{"formula": "ScAlO3", "sg": "#15", "case": "under an applied pressure of 4 GPa", "xc": "r²SCAN", "longest center-to-vertex distance in the Al coordination polyhedron [Å]": 1.877, "change in cell volume [%]": -1.822}